DFT results

DD-r2SCAN run on AlN, H_i–Zn_Al pair, total magnetization (μB): 1 for q = +1, 0 for q = 0 finished: ΔQ (+1/0) = 1.49 amu^½ Å, largest atom displacement on changing charge state, +1/0 = 0.14 Å
rev-vdW-DF2 on r2SCAN+rVV10 geometries run on a-C:H with 36 at.% H (modeled as C96H54), reaction C=C + HBr → C(Br)-CH of one molecule with one C=C bond, representative 1.32 Å C=C bond, attacked C with 3 C neighbours, partner C with 3 C neighbours at 116° and 126° to the double bond (remark: the same calculation in r2SCAN+rVV10 missed its lab check on reaction energies; the glass is a bond-switching model) finished: product-state energy with the free molecule plus empty glass as the zero of energy (negative = more stable) = 1.78 eV